Calculated properties

compound  symmetry  case  method  net magnetic moment μ [Bohr magnetons per atom]
LuNiFeO4  R3m  -1% biaxial strain in the (0001) plane  DFT (PBE)  0.69
WRu2Co  P4/mmm  on the lattice of TaRu2Co  DFT (PBEsol)  0.00